Calculated properties

* Zr2PbSrSe6 [Pmn21]: DFT-r2SCAN (remark: doubtful: the cell and its end members may not have kept one structure) alloy formation enthalpy from the Pnma parent compounds SrZrSe3 and PbZrSe3 22.57 meV per atom